Simulation summary

Compound & System & Theory & Remark & Result \\
\hline
amorphous Ga-Zn mixed oxide with a molar Ga-to-Zn ratio of 1:1 & Zn atom (bonded to 3 O; to 4 O without the defect; 1.78 Å from the defect) at an O vacancy (charge 0; the missing O was bonded to 1 Ga and 3 Zn; nearest metals Zn at 1.6 Å, Ga at 1.6 Å, Zn at 1.8 Å, Ga at 3.0 Å and Zn at 3.0 Å) & LAK on r²SCAN geometries & such values missed their lab check; a learned potential made the glass & quadrupole coupling C_Q of ⁶⁷Zn 26.9 MHz \\
amorphous In-Zn mixed oxide with a molar In-to-Zn ratio of 1:5 & Zn atom (neighbours O at 1.93, 1.94 and 2.02 Å; H at 1.69 Å; nearest metal Zn at 2.70 Å; 1.69 Å from the defect) at an O vacancy holding one H (charge +1; as H on metal; the missing O was bonded to 1 In and 3 Zn; nearest metals Zn at 2.0 Å, Zn at 2.2 Å, In at 2.6 Å, Zn at 2.7 Å and Zn at 3.2 Å) & HSE06 on r²SCAN geometries & such values missed their lab check; a learned potential made the glass & quadrupole coupling C_Q of ⁶⁷Zn 12.7 MHz; field-gradient asymmetry η 0.54 \\
amorphous Ga-Zn mixed oxide with a molar Ga-to-Zn ratio of 1:5 & Zn atom (with a share of the trapped electrons; neighbours O at 1.91, 1.97 and 2.25 Å; nearest metal Zn at 2.49 Å; 4.9 Å from the defect) at interstitial H (charge -1; as a hydroxyl; nearest metals Zn at 2.5 Å, Zn at 2.5 Å, Zn at 2.8 Å, Zn at 2.9 Å and Ga at 3.0 Å) & LAK on r²SCAN geometries & such values missed their lab check; a learned potential made the glass; metals trap two of the electrons, and in HSE06 such forms are almost never as stable as charge +1; includes a lasting rearrangement of the glass & quadrupole coupling C_Q of ⁶⁷Zn 32.5 MHz; field-gradient asymmetry η 0.25 \\
amorphous form of InGaZnO4 & Zn atom (bonded to 4 O; 3.88 Å from the defect) at an O vacancy holding one H (charge -1; as H on metal; the missing O was bonded to 1 Ga and 3 Zn; nearest metals Zn at 1.6 Å, Zn at 1.8 Å, Ga at 1.9 Å, Zn at 2.0 Å and In at 3.4 Å) & DFT-r2SCAN & such values missed their lab check; a learned potential made the glass; metals trap two of the electrons, and in HSE06 such forms are almost never as stable as charge +1 & quadrupole coupling C_Q of ⁶⁷Zn 15.2 MHz; field-gradient asymmetry η 0.70 \\
amorphous In-Ga-Zn oxide (In:Ga:Zn = 1:3:6) & Zn atom (bonded to 4 O; 3.88 Å from the defect) at interstitial H (charge +1; as a hydroxyl; nearest metals Ga at 2.2 Å, Zn at 2.3 Å, Zn at 2.3 Å, Zn at 2.7 Å and Zn at 2.8 Å) & DFT-r2SCAN & such values missed their lab check; a learned potential made the glass; includes a lasting rearrangement of the glass & quadrupole coupling C_Q of ⁶⁷Zn 39.3 MHz; field-gradient asymmetry η 0.48 \\
amorphous In-Ga-Zn oxide (In:Ga:Zn = 1:1:2) & Zn atom (bonded to 4 O at 1.87 to 2.09 Å), defect-free, quenched sample 7 & r²SCAN with semicore states & such values missed their lab check; a learned potential made the glass & quadrupole coupling C_Q of ⁶⁷Zn -23.0 MHz \\
amorphous In-Zn mixed oxide with a molar In-to-Zn ratio of 1:2 & Zn atom (bonded to 4 O; 3.71 Å from the defect) at interstitial H (charge +1; as a hydroxyl; nearest metals Zn at 2.4 Å, Zn at 2.4 Å, Zn at 2.5 Å, Zn at 2.6 Å and In at 2.8 Å) & DFT-r2SCAN & such values missed their lab check; a learned potential made the glass & quadrupole coupling C_Q of ⁶⁷Zn -16.8 MHz; field-gradient asymmetry η 0.79 \\
amorphous In-Ga-Zn oxide (In:Ga:Zn = 5:1:6) & Zn atom (bonded to 4 O; 2.58 Å from the defect) at interstitial H (charge -1; as a hydroxyl; nearest metals Zn at 2.6 Å, In at 2.7 Å, Ga at 2.8 Å, In at 2.9 Å and In at 2.9 Å) & LAK on r²SCAN geometries & such values missed their lab check; a learned potential made the glass; it may ionize in a larger cell; metals trap two of the electrons, and in HSE06 such forms are almost never as stable as charge +1 & quadrupole coupling C_Q of ⁶⁷Zn -19.4 MHz \\
amorphous In-Zn oxide (In:Zn = 2:1) & Zn atom (bonded to 4 O; 3.58 Å from the defect) at an O vacancy with one H 2.5 Å away (charge -1; as H on metal; the missing O was bonded to 4 In; the metals nearest to the vacant site are In at 1.6 Å, In at 1.9 Å, In at 2.4 Å, In at 2.6 Å and Zn at 3.6 Å) & DFT-r2SCAN & such values missed their lab check; a learned potential made the glass; it may ionize in a larger cell; metals trap two of the electrons, and in HSE06 such forms are almost never as stable as charge +1 & quadrupole coupling C_Q of ⁶⁷Zn 10.3 MHz; field-gradient asymmetry η 0.63 \\
amorphous In-Zn mixed oxide with a molar In-to-Zn ratio of 1:3 & Zn atom (bonded to 3 O; to 4 O without the defect; 2.50 Å from the defect) at an O vacancy holding one H (charge +1; as H on metal; the missing O was bonded to 1 In and 3 Zn; nearest metals Zn at 1.8 Å, Zn at 2.0 Å, In at 2.4 Å, Zn at 2.5 Å and Zn at 3.0 Å) & HSE06 on r²SCAN geometries & such values missed their lab check; a learned potential made the glass & quadrupole coupling C_Q of ⁶⁷Zn 45.4 MHz \\
amorphous In-Ga-Zn-O (In:Ga:Zn = 1:2:1) & Zn atom (bonded to 4 O at 1.89 to 2.09 Å), quenched structure 7, no defects & r²SCAN with semicore states & such values missed their lab check; a learned potential made the glass & quadrupole coupling C_Q of ⁶⁷Zn -26.1 MHz \\